{"formula": "unsupported (100) thin film of I41/amd anatase TiO2 with a thickness of 8 metal-atom layers", "case": "in-plane lattice constants optimized, areas taken before relaxation, unpassivated", "xc": "r2SCAN+rVV10", "remark": "this method missed its lab check", "interlayer relaxation between cation layers 1 and 2 relative to the bulk (numbered from the surface, averaged over both faces) [%]": -13.5, "interlayer relaxation between cation layers 2 and 3 relative to the bulk (numbered from the surface, averaged over both faces) [%]": 11.9, "interlayer relaxation between cation layers 3 and 4 relative to the bulk (numbered from the surface, averaged over both faces) [%]": -7.3, "interlayer relaxation between cation layers 4 and 5 relative to the bulk (numbered from the surface, averaged over both faces) [%]": 7.8}
{"formula": "freestanding Hf0.5Zr0.5O2 membrane with (110) faces and 5 cation layers, derived from the tetragonal P42/nmc polymorph", "case": "pristine surface, alternating planes of hafnium and zirconium, indexed using lattice parameters 3.6, 3.6 and 5.2 Å", "xc": "r2SCAN+rVV10", "remark": "this method missed its lab check; the film left that phase as it relaxed, and what it became depends on the search", "interlayer relaxation between cation layers 1 and 2 relative to the bulk (numbered from the surface with the higher vacuum level) [%]": 5.5, "interlayer relaxation between cation layers 2 and 3 relative to the bulk (numbered from the surface with the higher vacuum level) [%]": 4.7, "interlayer relaxation between cation layers 3 and 4 relative to the bulk (numbered from the surface with the higher vacuum level) [%]": 5.3, "interlayer relaxation between cation layers 4 and 5 relative to the bulk (numbered from the surface with the higher vacuum level) [%]": 4.8}
{"formula": "isolated slab of 6 cation layers cut parallel to the (100) plane of β-Ga2O3 (space group C2/m)", "case": "12.2 × 3.0 × 5.8 Å cell setting, 2×1 lateral supercell, uptake of 4 HF per 35 Å² of each surface", "xc": "r2SCAN+rVV10", "remark": "not checked against measurements", "interlayer relaxation between cation layers 1 and 2 relative to the bulk (numbered from the surface, averaged over both faces) [%]": -0.1, "interlayer relaxation between cation layers 2 and 3 relative to the bulk (numbered from the surface, averaged over both faces) [%]": 0.0, "interlayer relaxation between cation layers 3 and 4 relative to the bulk (numbered from the surface, averaged over both faces) [%]": -0.1}
{"formula": "a free-standing (110) film of 8 cation layers cut from cubic (fluorite, Fm-3m) CeO2", "case": "with 6 H2O taken up on each face per 42 Å² cell", "xc": "r2SCAN+rVV10", "remark": "not checked against measurements", "interlayer relaxation between cation layers 1 and 2 relative to the bulk (numbered from the surface, averaged over both faces) [%]": 2.8, "interlayer relaxation between cation layers 2 and 3 relative to the bulk (numbered from the surface, averaged over both faces) [%]": -1.5, "interlayer relaxation between cation layers 3 and 4 relative to the bulk (numbered from the surface, averaged over both faces) [%]": 0.8, "interlayer relaxation between cation layers 4 and 5 relative to the bulk (numbered from the surface, averaged over both faces) [%]": -0.5}
{"formula": "freestanding (11-20)-oriented film of wurtzite GaN (P63mc, 10 cation layers thick)", "case": "clean surface", "xc": "r2SCAN+rVV10", "remark": "this method missed its lab check", "interlayer relaxation between cation layers 1 and 2 relative to the bulk (numbered from the surface, averaged over both faces) [%]": -16.0, "interlayer relaxation between cation layers 2 and 3 relative to the bulk (numbered from the surface, averaged over both faces) [%]": 4.1, "interlayer relaxation between cation layers 3 and 4 relative to the bulk (numbered from the surface, averaged over both faces) [%]": -1.2, "interlayer relaxation between cation layers 4 and 5 relative to the bulk (numbered from the surface, averaged over both faces) [%]": 0.3, "interlayer relaxation between cation layers 5 and 6 relative to the bulk (numbered from the surface, averaged over both faces) [%]": -0.3}
{"formula": "vacuum-separated HfO2 (100) slab containing 6 cation planes and constructed from the non-centrosymmetric orthorhombic structure (space group Pca2_1)", "case": "P ∥ c, 2 H2O(ads) per face, 25 Å² cell", "xc": "r2SCAN+rVV10", "remark": "not checked against measurements", "interlayer relaxation between cation layers 1 and 2 relative to the bulk (numbered from the surface, averaged over both faces) [%]": 0.8, "interlayer relaxation between cation layers 2 and 3 relative to the bulk (numbered from the surface, averaged over both faces) [%]": 0.1, "interlayer relaxation between cation layers 3 and 4 relative to the bulk (numbered from the surface, averaged over both faces) [%]": 0.1}
{"formula": "freestanding ZrO2 membrane with (001) faces and 4 cation layers, derived from the monoclinic P21/c polymorph", "case": "after adsorption of 2 H2O per 27 Å² on each of the two surfaces", "xc": "r2SCAN+rVV10", "remark": "not checked against measurements", "interlayer relaxation between cation layers 1 and 2 relative to the bulk (numbered from the surface, averaged over both faces) [%]": 1.2, "interlayer relaxation between cation layers 2 and 3 relative to the bulk (numbered from the surface, averaged over both faces) [%]": 0.3}
{"formula": "freestanding (10-10)-oriented film of wurtzite ZnO (P63mc, 6 cation layers thick)", "case": "p(2×1) cell, clean slab", "xc": "r2SCAN+rVV10", "remark": "this method missed its lab check", "interlayer relaxation between cation layers 1 and 2 relative to the bulk (numbered from the surface, averaged over both faces) [%]": -3.4, "interlayer relaxation between cation layers 2 and 3 relative to the bulk (numbered from the surface, averaged over both faces) [%]": -0.5, "interlayer relaxation between cation layers 3 and 4 relative to the bulk (numbered from the surface, averaged over both faces) [%]": -0.2}